- Nb<sub>2</sub>SbO<sub>7</sub>F (Cmmm): hybrid DFT (HSE06) formation energy -2.4 eV/atom
- Cd<sub>4</sub>Zn<sub>4</sub>S<sub>7</sub>Te (Pm), neutral Zn vacancy (site 2 of 4), 32-atom simulation cell: DFT (r2SCAN) mean outward NN displacement Δr around the defect -0.142 Å, max. displacement of host atoms 0.543 Å
- Nb (P6<sub>3</sub>/mmc), substitutional vanadium (16-fold site), substituted fraction x = 1/36: hybrid DFT (HSE06) average DOS within approximately ±0.4 eV of the Fermi level 0.620 states/eV per atom
- Sr2Ca2Mg (I4/mmm): DFT (r2SCAN) average DOS within approximately ±0.2 eV of the Fermi level 1.030 states/eV per atom
- CrB-type NbB (Cmcm), Cl incorporated on the B sublattice, substituted fraction x = 1/14: DFT (LDA) average DOS within approximately ±0.4 eV of the Fermi level 0.366 states/eV per atom
- Cu<sub>2</sub>GeSeTe<sub>2</sub> (Cm), Pb incorporated on the Cu sublattice, substituted fraction x = 1/12: hybrid DFT (HSE06) computed energy gap between occupied and unoccupied states 0.000 eV
- ScGe, (001)-oriented slab, about 10 Å thick, with lutetium in place of the outermost scandium: DFT (LDA) WF 3.1 eV
- TaNbP<sub>2</sub> (Pc): r2SCAN+D3(BJ)-ATM computed energy gap between occupied and unoccupied states 0.000 eV
- CeN (Fm-3m), neutral Ce vacancy, 32-atom cell: DFT (PBEsol) mean outward NN displacement Δr around the defect 0.208 Å, max. displacement of host atoms 0.208 Å
- TaWSe<sub>3</sub>Te (P3m1), neutral Te-on-W antisite defect (next to 6 Se), 36-atom supercell, referenced to the pure elements: hybrid DFT (HSE06) (remark: doubtful: it includes the strain energy of another functional's geometry) defect formation energy 4.0 eV
- CaCo<sub>2</sub>Si<sub>2</sub> (1 0 0) surface (I4/mmm), slab thickness = 11.5 Å: DFT (LDA) average DOS within approximately ±0.2 eV of the Fermi level 0.585 states/eV per atom
- MgHg<sub>2</sub>Te<sub>3</sub> (0 1 0) surface (Cc), slab thickness = 6.9 Å: DFT (r2SCAN) surface formation energy 0.3 J m-2
- Ti2Te (I4/mmm), Zr substituting for Ti, 1 in 18: r2SCAN-L ΔE<sub>sub</sub> 0.1 eV
- Co3GaAlIn2 (C2/m): DFT (r2SCAN) average DOS within approximately ±0.4 eV of the Fermi level 0.472 states/eV per atom, spin polarization around the Fermi energy 5.74 %, largest local magnetic moment (spin contribution) 0.569 μ_B, E<sub>mix</sub> (ref. Co<sub>3</sub>GaAl<sub>3</sub> and Co<sub>3</sub>GaIn<sub>3</sub>, both R-3m) 46.92 meV atom⁻¹
- Fe4Pt4Ni5 (P-1), Co substituting for Ni (next to 4 Fe and 8 Ni), 1 in 10: DFT (PBEsol) ΔE<sub>sub</sub> 0.1 eV
- Y<sub>2</sub>Pt<sub>5</sub>Si<sub>2</sub> (P4/mmm), neutral Si vacancy, 36-atom supercell, referenced to the pure elements: DFT (PBEsol) defect formation energy 2.4 eV
- Ca<sub>2</sub>AgGaN (0 0 1) surface (P2<sub>1</sub>/m), slab thickness = 14.7 Å: vdW-DF-C09 WF 1.4 eV
- Sc6MnZnN2 (R32): hybrid DFT (HSE06) net magnetization 0.5 μ_B/atom
- Ba<sub>6</sub>Mg<sub>2</sub>In (1 0 0) surface (Fmmm), slab thickness = 12.1 Å: BLYP (remark: doubtful: it includes the strain energy of another functional's geometry) surface formation energy 0.4 J m-2
- RuCo2Ni3Al6 (I4mm), neutral Al vacancy (site 2 of 3), 24-atom cell: DFT (r2SCAN) mean outward NN displacement Δr around the defect -0.026 Å, max. displacement of host atoms 0.094 Å
- PtNi<sub>2</sub>Ga (1 0 0) surface (I-4m2), slab thickness = 7.5 Å: DFT (LDA) WF 5.2 eV
- Ir<sub>2</sub>Rh (10-10) surface (P-3m1), slab thickness = 9.3 Å: DFT (r2SCAN) WF 5.2 eV
- ZrAuZn<sub>4</sub> (P6/mmm), neutral Zr vacancy, 36-atom supercell, referenced to the pure elements: SevenNet-0 (machine-learned potential) defect formation energy 1.6 eV
- BaAg2Ge2, (100) film, about 9 Å thick, with Au for the outermost Ag: DFT (LDA) WF 3.8 eV